[PBE0-D3(BJ)/SMD//B3LYP-D4] the aqueous cleavage of the Zr-N bond of Zr(OH)3-NHZr(OH)3 (a cluster model of the oxidised surface of a nitride of Zr) by water, 3 further explicit waters, in pure water, hydrolysis (remark: this method missed its lab check; no saddle was found, so a constrained structure stands in for it; includes the metal's uptake of water; the metal may hold too few waters; forms with a further bridge, which can be much lower, were left out): ΔGTS relative to the free reactants for Zr–N bond scission at 25 °C = -73.3 kJ mol⁻¹
[ωB97M-V/C-PCM//B3LYP-D4] aqueous oxidation of the Si-Si bond of Si(BH3⁻)(SiH3)(OH)-SiH3 (a cluster model of silicon with boron) by peracetic acid, 3 additional explicit water molecules, 1 M etchant, single-step oxidation (remark: this method missed its lab check): Gibbs energy of the transition state relative to the separated reactants (2 Si-O bonds form, Si-Si breaks, O-O breaks and 2 H transfers, 25 °C) = 94.6 kJ mol⁻¹
[LC-ωPBE-D3(BJ)/SMD//B3LYP-D4] Si–Si bond cleavage in the silicon cluster model SiH3-SiH3 by HF in water, 1 extra explicit H2O, etchant concentration 1 mol/L, direct, adduct-free (remark: this method missed its lab check; a structure keeps a stray imaginary mode): free-energy barrier from the separated reactants for Si–F bond formation and Si–Si bond cleavage with 2 hydrogen transfers at 25 °C = 157.1 kJ mol⁻¹